We ran G0W0@ωB97X-D3(BJ)//ωB97X-D3(BJ) on gaseous Ru(dmbd) (name: (2,3-dimethylbutadiene)ruthenium) (remark: not checked against measurements) and found that its binding energy of occupied level 7 (counted from the highest, with levels of like energy grouped) is 12.4 eV, its binding energy of occupied level 8 (counted from the highest, with levels of like energy grouped) is 12.9 eV, its binding energy of occupied level 9 (counted from the highest, with levels of like energy grouped) is 13.4 eV, its binding energy of occupied level 10 (counted from the highest, with levels of like energy grouped) is 14.1 eV, its binding energy of occupied level 11 (counted from the highest, with levels of like energy grouped) is 14.7 eV and its binding energy of occupied level 12 (counted from the highest, with levels of like energy grouped) is 15.0 eV. When gaseous NbO2F (name: fluorodioxoniobium) is calculated with G0W0@ωB97X-D3(BJ)//ωB97X-D3(BJ) (remark: not checked against measurements), the binding energy of occupied level 7 (counted from the highest, with levels of like energy grouped) is 15.3 eV, the binding energy of occupied level 8 (counted from the highest, with levels of like energy grouped) is 15.9 eV, the binding energy of occupied level 9 (counted from the highest, with levels of like energy grouped) is 27.5 eV and the binding energy of occupied level 10 (counted from the highest, with levels of like energy grouped) is 35.7 eV. We ran G0W0@ωB97X-D3(BJ)//ωB97X-D3(BJ) on gaseous Sn(O)H (name: hydridooxotin) (remark: not checked against measurements) and found that its binding energy of occupied level 7 (counted from the highest, with levels of like energy grouped) is 13.4 eV, its binding energy of occupied level 8 (counted from the highest, with levels of like energy grouped) is 15.4 eV, its binding energy of occupied level 9 (counted from the highest, with levels of like energy grouped) is 15.8 eV, its binding energy of occupied level 10 (counted from the highest, with levels of like energy grouped) is 26.9 eV and its binding energy of occupied level 11 (counted from the highest, with levels of like energy grouped) is 29.1 eV. We ran G0W0@ωB97X-D3(BJ)//ωB97X-D3(BJ) on gaseous Co(SiCl3)(CO)4 (name: tetracarbonyl(trichlorosilyl)cobalt) (remark: not checked against measurements) and found that its binding energy of occupied level 7 (counted from the highest, with levels of like energy grouped) is 13.3 eV, its binding energy of occupied level 8 (counted from the highest, with levels of like energy grouped) is 14.3 eV, its binding energy of occupied level 9 (counted from the highest, with levels of like energy grouped) is 15.6 eV, its binding energy of occupied level 10 (counted from the highest, with levels of like energy grouped) is 15.8 eV, its binding energy of occupied level 11 (counted from the highest, with levels of like energy grouped) is 16.3 eV and its binding energy of occupied level 12 (counted from the highest, with levels of like energy grouped) is 16.3 eV. When gaseous Ta(NMe2)3 (name: tris(dimethylamido)tantalum) is calculated with G0W0@ωB97X-D3(BJ)//ωB97X-D3(BJ) (remark: not checked against measurements), the binding energy of occupied level 7 (counted from the highest, with levels of like energy grouped) is 13.2 eV, the binding energy of occupied level 8 (counted from the highest, with levels of like energy grouped) is 13.9 eV, the binding energy of occupied level 9 (counted from the highest, with levels of like energy grouped) is 15.0 eV, the binding energy of occupied level 10 (counted from the highest, with levels of like energy grouped) is 15.3 eV, the binding energy of occupied level 11 (counted from the highest, with levels of like energy grouped) is 15.4 eV and the binding energy of occupied level 12 (counted from the highest, with levels of like energy grouped) is 15.5 eV. When gaseous ZrOBr (name: bromooxozirconium) is calculated with G0W0@ωB97X-D3(BJ)//ωB97X-D3(BJ) (remark: not checked against measurements), the binding energy of occupied level 7 (counted from the highest, with levels of like energy grouped) is 23.1 eV, the binding energy of occupied level 8 (counted from the highest, with levels of like energy grouped) is 26.0 eV, the binding energy of occupied level 9 (counted from the highest, with levels of like energy grouped) is 37.3 eV and the binding energy of occupied level 10 (counted from the highest, with levels of like energy grouped) is 38.0 eV. When gaseous WMe4 (name: tetramethyltungsten) is calculated with G0W0@ωB97X-D3(BJ)//ωB97X-D3(BJ) (remark: not checked against measurements), the binding energy of occupied level 7 (counted from the highest, with levels of like energy grouped) is 13.9 eV and the binding energy of occupied level 8 (counted from the highest, with levels of like energy grouped) is 21.6 eV. When gaseous c-C4F8O (name: octafluorotetrahydrofuran) is calculated with G0W0@ωB97X-D3(BJ)//ωB97X-D3(BJ), the binding energy of occupied level 7 (counted from the highest, with levels of like energy grouped) is 17.2 eV, the binding energy of occupied level 8 (counted from the highest, with levels of like energy grouped) is 17.7 eV and the binding energy of occupied level 9 (counted from the highest, with levels of like energy grouped) is 18.1 eV. We ran G0W0@ωB97X-D3(BJ)//ωB97X-D3(BJ) on gaseous Ru(O)H2 (name: dihydridooxoruthenium) (remark: not checked against measurements) and found that its binding energy of occupied level 7 (counted from the highest, with levels of like energy grouped) is 12.7 eV, its binding energy of occupied level 8 (counted from the highest, with levels of like energy grouped) is 13.0 eV, its binding energy of occupied level 9 (counted from the highest, with levels of like energy grouped) is 13.9 eV, its binding energy of occupied level 10 (counted from the highest, with levels of like energy grouped) is 14.4 eV, its binding energy of occupied level 11 (counted from the highest, with levels of like energy grouped) is 27.7 eV and its binding energy of occupied level 12 (counted from the highest, with levels of like energy grouped) is 29.0 eV. We ran G0W0@ωB97X-D3(BJ)//ωB97X-D3(BJ) on gaseous Ru(CO)2(PH3) (name: dicarbonyl(phosphine)ruthenium) (remark: not checked against measurements) and found that its binding energy of occupied level 7 (counted from the highest, with levels of like energy grouped) is 14.5 eV, its binding energy of occupied level 8 (counted from the highest, with levels of like energy grouped) is 14.6 eV, its binding energy of occupied level 9 (counted from the highest, with levels of like energy grouped) is 14.6 eV, its binding energy of occupied level 10 (counted from the highest, with levels of like energy grouped) is 15.0 eV, its binding energy of occupied level 11 (counted from the highest, with levels of like energy grouped) is 15.2 eV and its binding energy of occupied level 12 (counted from the highest, with levels of like energy grouped) is 15.5 eV. We ran G0W0@ωB97X-D3(BJ)//ωB97X-D3(BJ) on gaseous GaH2(AsH3) (name: (arsine)dihydridogallium) (remark: not checked against measurements) and found that its binding energy of occupied level 7 (counted from the highest, with levels of like energy grouped) is 14.4 eV, its binding energy of occupied level 8 (counted from the highest, with levels of like energy grouped) is 14.9 eV, its binding energy of occupied level 9 (counted from the highest, with levels of like energy grouped) is 21.8 eV and its binding energy of occupied level 10 (counted from the highest, with levels of like energy grouped) is 25.3 eV. When gaseous CHClBr2 (name: dibromochloromethane) is calculated with G0W0@ωB97X-D3(BJ)//ωB97X-D3(BJ), the binding energy of occupied level 7 (counted from the highest, with levels of like energy grouped) is 16.6 eV. When gaseous HfEt(NMe2)3 (name: tris(dimethylamido)(ethyl)hafnium) is calculated with G0W0@ωB97X-D3(BJ)//ωB97X-D3(BJ) (remark: not checked against measurements), the binding energy of occupied level 7 (counted from the highest, with levels of like energy grouped) is 13.0 eV, the binding energy of occupied level 8 (counted from the highest, with levels of like energy grouped) is 13.8 eV, the binding energy of occupied level 9 (counted from the highest, with levels of like energy grouped) is 14.4 eV, the binding energy of occupied level 10 (counted from the highest, with levels of like energy grouped) is 15.0 eV, the binding energy of occupied level 11 (counted from the highest, with levels of like energy grouped) is 15.4 eV and the binding energy of occupied level 12 (counted from the highest, with levels of like energy grouped) is 16.0 eV. When gaseous ReF6 (name: rhenium hexafluoride) is calculated with G0W0@ωB97X-D3(BJ)//ωB97X-D3(BJ) (remark: not checked against measurements), the binding energy of occupied level 7 (counted from the highest, with levels of like energy grouped) is 18.7 eV, the binding energy of occupied level 8 (counted from the highest, with levels of like energy grouped) is 18.7 eV, the binding energy of occupied level 9 (counted from the highest, with levels of like energy grouped) is 19.1 eV, the binding energy of occupied level 10 (counted from the highest, with levels of like energy grouped) is 19.8 eV, the binding energy of occupied level 11 (counted from the highest, with levels of like energy grouped) is 20.1 eV and the binding energy of occupied level 12 (counted from the highest, with levels of like energy grouped) is 37.4 eV. When gaseous Ti(NH2)2(NMe2)2 (name: diamidobis(dimethylamido)titanium) is calculated with G0W0@ωB97X-D3(BJ)//ωB97X-D3(BJ) (remark: not checked against measurements), the binding energy of occupied level 7 (counted from the highest, with levels of like energy grouped) is 12.4 eV, the binding energy of occupied level 8 (counted from the highest, with levels of like energy grouped) is 12.9 eV, the binding energy of occupied level 9 (counted from the highest, with levels of like energy grouped) is 13.7 eV, the binding energy of occupied level 10 (counted from the highest, with levels of like energy grouped) is 14.9 eV, the binding energy of occupied level 11 (counted from the highest, with levels of like energy grouped) is 15.2 eV and the binding energy of occupied level 12 (counted from the highest, with levels of like energy grouped) is 15.5 eV. When gaseous HfCp2Me (name: bis(cyclopentadienyl)(methyl)hafnium) is calculated with G0W0@ωB97X-D3(BJ)//ωB97X-D3(BJ) (remark: not checked against measurements), the binding energy of occupied level 7 (counted from the highest, with levels of like energy grouped) is 12.9 eV, the binding energy of occupied level 8 (counted from the highest, with levels of like energy grouped) is 13.1 eV, the binding energy of occupied level 9 (counted from the highest, with levels of like energy grouped) is 13.8 eV, the binding energy of occupied level 10 (counted from the highest, with levels of like energy grouped) is 13.8 eV, the binding energy of occupied level 11 (counted from the highest, with levels of like energy grouped) is 17.5 eV and the binding energy of occupied level 12 (counted from the highest, with levels of like energy grouped) is 18.0 eV.